DFT results

compound & system & functional & remark & quadrupole coupling constant C_Q of ¹¹⁵In [MHz] & EFG asymmetry parameter η \\
\hline
low-density a-InGaZnO₄ model with ρ = 5.24 g·cm⁻³ & In atom (bonded to 4 O; to 5 O without the defect; 2.39 Å from the defect) at an O vacancy (charge +2; the missing O was bonded to 3 In and 1 Zn; nearest metals In at 2.4 Å, In at 2.6 Å, Zn at 2.8 Å, In at 3.2 Å and Zn at 3.3 Å) & r2SCAN & such values missed their lab check, which had only other elements; a learned potential made the glass; includes a lasting rearrangement of the glass & -266 & 0.73 \\